monoclinic In4N2S3 (space group C2/m, monoclinic) by r²SCAN+rVV10 => cell volume per atom 19.1 Å3/atom
ThAuGe (space group P-6m2) by r²SCAN => mass per unit volume 12.12 g/cm^3, energy relative to competing phases 14 meV per atom, density of states at the Fermi energy 0.73 per eV per atom
cubic Cs2PtH6 (space group Fm-3m, cubic) by r²SCAN+D3 => magnetization M 0.00 Bohr magnetons per atom
rhombohedral MnVTe2 (space group R-3m, rhombohedral) by r²SCAN+rVV10 => largest principal effective mass of holes 1.19 m_0, splitting between the top two valence bands at the VBM 0.29 eV, minimum CB to CB+1 separation ΔE_min around the CBM 0.80 eV, minimum splitting between the top two valence bands near the VBM 0.19 eV